orthorhombic InCu2Sr2 (Immm) by r2SCAN meta-GGA => C11 70.5 GPa, C12 40.6 GPa, C13 34.4 GPa, C22 58.9 GPa, C23 22.4 GPa, C33 62.0 GPa
monoclinic Cu3Ag2F10 (C2/m) by r2SCAN meta-GGA => total magnetic moment per atom 0.13 μB/atom
tetragonal Co5WTi4 (P4/mmm) by r2SCAN meta-GGA => free-carrier plasma frequency 3.58 eV, √⟨v_F²⟩ 3.45 ×10⁵ m/s, ρλ 14.4 ×10⁻¹⁶ Ω m², min. plasma freq. 2.61 eV, largest principal value of ωp 3.98 eV, ρλ along the most favorable axis 11.7 ×10⁻¹⁶ Ω m²
Rb3AcO3 (Imma) by r2SCAN+rVV10 => splitting of the top two valence bands 0.06 eV
hexagonal Sn2Sr6Si (P-62m) by r2SCAN meta-GGA => number of 5s electrons per tin atom in filled states 1.7, band center ε_5s − EF of occupied Sn states -6.77 eV, number of 5p electrons per tin atom in filled states 4.4, band center ε_5p − EF of occupied Sn states -1.30 eV, number of 3p electrons per silicon atom in filled states 4.4, band center ε_3p − EF of occupied Si states -1.67 eV
monoclinic Ga11PdCa (C2/m) by r2SCAN meta-GGA => number of 4d electrons per palladium atom in filled states 9.2, band center ε_4d − EF of occupied Pd states -3.99 eV, number of 4s electrons per gallium atom in filled states 1.2, band center ε_4s − EF of occupied Ga states -5.78 eV, number of 4p electrons per gallium atom in filled states 2.0, band center ε_4p − EF of occupied Ga states -4.16 eV
tetragonal Ta2TiB2 (P4/mbm) by r2SCAN meta-GGA => Bader volume averaged over Ti sites 9.7 Å³, Bader volume averaged over Ta sites 14.3 Å³, Bader volume averaged over B sites 11.2 Å³
KPbPaS4 (Imma) by r2SCAN+rVV10 => energy above hull (E_hull) 51 meV/atom, cohesion energy 4.73 eV atom⁻¹, crystallographic density Dx 4.64 g/cm^3, SOC-corrected formation energy -1.387 eV atom⁻¹
α-indium(I) chloride (P213) by r2SCAN+rVV10 => pressure coefficient of the band gap dE_g/dP -149 meV/GPa, theoretical slope of Eg versus the natural logarithm of volume 3.01 eV, theoretical hydrostatic deformation potential of the lowest direct gap (dE/d ln V) 3.05 eV, K 20.3 GPa
tetragonal CoTaHf2 (P4/mmm) by r2SCAN meta-GGA => total magnetic moment per atom 0.23 μB/atom
orthorhombic RuCo (Pmma) by r2SCAN meta-GGA => closest Co–Co contact distance 2.53 angstrom, nearest-neighbour Co–Ru distance 2.54 angstrom
tetragonal GaIn3Mg4Ba2 (P-4m2) by r2SCAN meta-GGA => λ at the reflectance dip 740 nm, reflectivity at the dip wavelength 46 %